Calculated properties

WC predicts that Cs2InBr3Cl2 (Cm) (remark: doubtful: it includes the strain energy of another functional's geometry) has a formation energy referenced to the I4mm phases of Cs₂InCl₅ and Cs₂InBr₅ of 2.299 meV atom⁻¹.